Simulation summary

Calculations on an Al–B defect pair (Al$_\text{Si}$–B$_\text{Si}$) in 4H-CSi (P6$_{3}$mc) (4H polytype, charge -1, spin 1/2, on the hexagonal site of Si and the quasi-cubic site of Si, about Cs symmetry, nucleus: C with 4 Si at 1.88 to 1.90 Å, 2.94 Å from the atom with the most spin, mean of 2 alike) with PBEsol on HSE06 geometries yield an A$_{iso}$(¹³C) of 11.7 MHz, a dipolar ¹³C hyperfine coupling constant T (A∥ = a$_{iso}$ + 2T) of 5.50 MHz and a N↑ − N↓ in the atom's Voronoi cell of 0.051 electrons.
With PBEsol on HSE06 geometries, we obtain for Ge on C's site next to N on C's site in C (Fd-3m) (charge 0, spin 1/2, about Cs symmetry, nucleus: C with 4 C at 1.53 to 1.55 Å, 2.34 Å from the atom with the most spin, mean of 2 alike) an A$_{iso}$(¹³C) of 38.6 MHz, a dipolar ¹³C hyperfine coupling constant T (A∥ = a$_{iso}$ + 2T) of 3.03 MHz and a N↑ − N↓ in the atom's Voronoi cell of 0.032 electrons.